Within r2SCAN+rVV10, TiRu(110) on a Si3Ge(112) [diamond structure (110)] substrate (remark: this method failed a lab check: work of separation) is found to have a work of separation W_sep of 3.81 J/m2.
Bi2Al4O9(001) on a Si(110) substrate, lattice match 3 was studied in r2SCAN+rVV10, where its work of separation W_sep equals 1.13 J/m2, its shortest interfacial contact distance equals 1.63 Å and its interfacial dipole equals -1.69 eV.
Within r2SCAN+rVV10, V2AlC(0001) on a BaSnO3(100) substrate is found to have a shortest interfacial contact distance of 1.91 Å and an interfacial dipole of 1.48 eV.
AlGaN2(100) [wurtzite (11-20)] on a tetragonal HfO2(100) substrate was studied in r2SCAN+rVV10, where its work of separation W_sep equals 1.96 J/m2, its shortest interfacial contact distance equals 1.80 Å and its interfacial dipole equals 1.13 eV.
HfB2(10-11) on a TiN(100) substrate was studied in r2SCAN+rVV10, where its work of separation W_sep equals 2.07 J/m2, its shortest interfacial contact distance equals 2.38 Å and its contact potential difference (CPD) equals 1.55 eV.
Within r2SCAN+rVV10, TiN(100) on a cubic CuI(100) substrate is found to have a shortest interfacial contact distance of 1.90 Å and an interfacial dipole of -1.37 eV.
Within r2SCAN+rVV10, Ca4Bi2O(001) on a Ge(111) substrate is found to have a work of separation W_sep of 1.04 J/m2, a shortest interfacial contact distance of 2.85 Å and an interfacial dipole of -1.53 eV.
ScPd3(100) on a Bi2TeO6(010) substrate was studied in r2SCAN+rVV10 (remark: this method failed a lab check: work of separation), where its work of separation W_sep equals 3.11 J/m2.
Within r2SCAN meta-GGA, CdGaNO (#29) is found to have a total magnetic moment per atom of 0.0 Bohr magnetons per atom.
the ZnS0.5625Se0.4375–Zn0.5Mg0.5S heterointerface on a (001) GaAs substrate was studied in HSE06+SOC, where its barrier height for electrons going from ZnS0.5625Se0.4375 to Zn0.5Mg0.5S equals 0.294 eV, its barrier height for holes going from ZnS0.5625Se0.4375 to Zn0.5Mg0.5S equals 0.784 eV, its calculated Eg(ZnS0.5625Se0.4375) equals 2.62 eV and its calculated Eg(Zn0.5Mg0.5S) equals 3.70 eV.
Within r2SCAN+rVV10, Pnma GeSe(001) on C2/c BiVO4(010) is found to have a work of separation W_sep of 0.350 J/m2, a shortest interfacial contact distance of 2.03 Å and an interfacial dipole of -0.576 eV.
TiH2(101) on a GdVO4(110) substrate was studied in r2SCAN+rVV10, where its shortest interfacial contact distance equals 1.92 Å and its interfacial dipole equals -0.463 eV.
Experiment gives the interface of Ge with Si a conduction band offset of 0.16 eV (in size, average, amorphous or crystalline overlayers on (111), photoemission). Experiment gives the interface of Si with Ge a valence band offset of 0.2 eV (Ge's edge is the higher, (111) face, probably less accurate; Ge vacuum-deposited on cleaved Si(111) 2x1, UPS). Within r2SCAN+rVV10 with HSE06 band edges, Fd-3m Si(111) on Fd-3m Ge(111) is found to have a barrier height for holes going from Si to Ge of -0.970 eV and a barrier height for electrons going from Ge to Si of -0.525 eV.
Os(0001) on an AlInAs2(100) [zincblende (110)] substrate, lattice match 2 was studied in r2SCAN+rVV10 (remark: this method failed a lab check: work of separation), where its work of separation W_sep equals 2.94 J/m2.
P63/mmc Co(0001) on P21/m ZrS3(001) was studied in r2SCAN+rVV10 with HSE06 band edges (remark: this method failed a lab check: a barrier's change between two metals on one substrate), where its n-type SBH equals 0.248 eV and its p-type SBH equals 1.72 eV.
Within r2SCAN+rVV10, P-4m2 InGaSb2(001) [zincblende (100)] on P42/mnm TiO2(100), fit 3 is found to have a work of separation W_sep of 0.559 J/m2, a shortest interfacial contact distance of 2.28 Å and an interfacial dipole of -0.851 eV.
Within r2SCAN+rVV10 with HSE06 band edges, an Ag(100)/Mg2NF(001) Schottky contact (remark: this method failed a lab check: a barrier's change between two metals on one substrate) is found to have an n-type SBH of 1.82 eV and a p-type SBH of 1.85 eV.
Immm Sr2PdO3(001) on F-43m GaAs(111)B was studied in r2SCAN+rVV10, where its work of separation W_sep equals 1.04 J/m2, its shortest interfacial contact distance equals 1.82 Å and its interfacial dipole equals -2.00 eV.
Bi2Sn2O7(110) deposited on CuGaS2(110) was studied in r2SCAN+rVV10 with HSE06 band edges, where its barrier height for holes going from Bi2Sn2O7 to CuGaS2 equals -1.92 eV and its barrier height for electrons going from CuGaS2 to Bi2Sn2O7 equals -0.594 eV.
As2SO6(001) on a MnF2(101) substrate was studied in r2SCAN+rVV10, where its work of separation W_sep equals 0.442 J/m2, its shortest interfacial contact distance equals 2.24 Å and its interfacial dipole equals -0.506 eV.
amorphous Zn0.6Ba0.4O1 on GaN was studied in dielectric-dependent PBE0 (remark: a learned potential made the glass), where its calculated Eg of the dielectric equals 4.00 eV.
Within r2SCAN+rVV10 with HSE06 band edges, GdNbO4(110) deposited on CaBr2(110) (remark: 4f levels left out) is found to have a barrier height for holes going from GdNbO4 to CaBr2 of 0.0178 eV and a barrier height for electrons going from CaBr2 to GdNbO4 of -0.680 eV.
the IrO2(110)/monolayer PdSe2 contact was studied in r2SCAN+rVV10 with HSE06 band edges (remark: this method failed a lab check: a barrier's change between two contacts, against spectra), where its n-type SBH equals 1.29 eV and its p-type SBH equals 0.954 eV.
Ru(0001)/rock salt-structured KCl(110) was studied in r2SCAN+rVV10, where its interfacial spacing d equals 2.70 Å.